r2SCAN run on Sc6BiSe4 (space group Cmcm, #63) finished: partial DOS of Bi 6s states at EF per eV and Bi atom = 0.011, partial DOS of Bi 6p states at EF per eV and Bi atom = 0.068, partial DOS of Sc 3d states at EF per eV and Sc atom = 1.14, partial DOS of Se 4p states at EF per eV and Se atom = 0.065
r2SCAN run on L12 Ni3Ge finished: partial DOS of Ni 3d states at EF per eV and Ni atom = 0.68, partial DOS of Ge 4s states at EF per eV and Ge atom = 0.00, partial DOS of Ge 4p states at EF per eV and Ge atom = 0.059
r2SCAN run on ErMnGe (space group Pnma) finished: partial DOS of Er 5d states at EF per eV and Er atom = 1.03, partial DOS of Mn 3d states at EF per eV and Mn atom = 0.86, partial DOS of Ge 4s states at EF per eV and Ge atom = 0.012, partial DOS of Ge 4p states at EF per eV and Ge atom = 0.17
r2SCAN run on Ru3ThB2 (space group P6/mmm, #191) finished: partial DOS of Th 6d states at EF per eV and Th atom = 0.40, partial DOS of Th 5f states at EF per eV and Th atom = 0.25, partial DOS of Ru 4d states at EF per eV and Ru atom = 0.89, partial DOS of B 2p states at EF per eV and B atom = 0.17